Q: What does r²SCAN+SOC give for Be2CuAlTe4 (I-42m) (at 1.5 GPa)?
A: The cell volume per atom is 24 Å³ per atom.